First-principles data

## fluorinated monoclinic ZrO2(-111), with 18.0 F per nm², reaction Zr(OiPr)* + F* + iPrOH(g) → Zr(OiPr)2* + HF(g) at a top Zr atom (originally bonded to 6 F; already out on the surface, 6.4 Å from its lattice site), in a rebuilt form of the surface, 1.33 nm² cell
rev-vdW-DF2//r²SCAN+rVV10 results
remark: not checked against measurements; includes a rearrangement of the surface; the last uptake includes an O atom's return to its site; the surface has many rebuilt forms, and lower ones may exist; the surface is metastable, as it has a lower form
ΔE_rxn for the ligand-uptake step: -0.33 eV

## surface site with coordination number 5 on α-AlF3(01-12), reaction Al(CH3COO)* + F* + CH3COOH(g) → Al(CH3COO)2* + HF(g) at a top Al atom (originally bonded to 5 F), 1.92 nm² cell
r²SCAN+rVV10 results
remark: not checked against measurements; a state may be metastable
ΔE_rxn for the ligand-uptake step: 0.07 eV